First-principles data

Compound & Space group & Functional & Bulk modulus [GPa] \\
\hline
Ca-Mg-Al compound Ca$_{2}$MgAl$_{3}$ & R-3m, No. 166 & r2SCAN & 51 \\
SnRuSbO$_{6}$ & P4$_{2}$nm, No. 102 & r2SCAN & 223 \\
Cs$_{3}$BiV$_{2}$O$_{8}$ (cesium bismuth vanadium oxide) & P-3m1, No. 164 & r2SCAN & 47 \\
Sr-Mg-Pt-Ga compound SrMgPtGa$_{2}$ & Imm2, No. 44 & r2SCAN & 66 \\
TaRuAs (tantalum ruthenium arsenide) & Pnma, No. 62 & r2SCAN & 251 \\
Sc-Zr-Ir compound Sc$_{2}$ZrIr & Cmcm, No. 63 & r2SCAN & 84 \\
Ca5TeSe4 & I4/m & r2SCAN+rVV10 & 51 \\
Li$_{2}$BeSiTe$_{4}$ & I-4, No. 82 & r2SCAN+rVV10 & 35 \\
ScZr$_{4}$N$_{4}$ (scandium zirconium nitride) & I4/m, No. 87 & r2SCAN & 204 \\
Y3Hf3Rh9Si2 & P-62m & r2SCAN & 171 \\
Zr$_{3}$WN$_{6}$ (zirconium tungsten nitride) & Cmc2$_{1}$, No. 36 & r2SCAN & 188 \\
La-Pt-Al compound LaPt$_{4}$Al$_{3}$ & R-3m, No. 166 & r2SCAN & 142 \\